- Pb3SnSe4 [C2/m]: DFT-r2SCAN Se-site bond length averaged over the 6 nearest neighbours 3.070 Å
- Sr4GeSeI2 [P2/m]: DFT-r2SCAN Se-site bond length averaged over the 6 nearest neighbours 3.164 Å
- Mg4ZnCdSe6 [C2/m]: DFT-PBEsol Se-site bond length averaged over the 6 nearest neighbours 2.729 Å